hydrogen-terminated germanium (111) with one Ge-H bond per top-layer atom, etch step (*Ge)3Ge(OH) + H2O(g) + H2O(g) → (*Ge)2Ge(OH)2 + *GeH + H2O(g) (H2O breaking the Ge-Ge back bond, with a second H2O as the proton's relay), 1.25 nm² supercell / r2SCAN+rVV10 (remark: its k-points omit Γ, so the gap may be too wide) / E_LUMO of the reacted slab (E_vac = 0, any gas product removed) -3.30 eV